formula & symmetry & theory & relative energy vs. the Pmmm polymorph [meV per atom] \\
\hline
KAgO₂ & C2/m, No. 12 & RPA@r2SCAN & 14.91 \\